1. zinc-blende InP (F-43m), N on P's site next to O on P's site, charge 0, spin 1/2, about Cs symmetry, nucleus: P with 4 In at 2.55 to 2.60 Å, 4.44 Å from the atom with the most spin, mean of 2 alike: r2SCAN on HSE06 geometries (remark: the isotropic part lacks core polarization) ³¹P Fermi contact hyperfine constant 50.2 MHz, axial hyperfine parameter b of phosphorus-31 (with A∥ = a + 2b) 4.56 MHz
2. zinc-blende GaP, Pt incorporated on the Ga sublattice (Pt_Ga), charge +1, spin 1, about Cs symmetry, nucleus: P with 4 Ga at 2.36 Å, 5.95 Å from the atom with the most spin, mean of 2 alike: PBEsol on HSE06 geometries (remark: the ground state is unsure; the isotropic part lacks core polarization; in a test radical the isotropic part was over 25% off the all-electron value) ³¹P Fermi contact hyperfine constant 25.6 MHz, axial hyperfine parameter b of phosphorus-31 (with A∥ = a + 2b) 5.03 MHz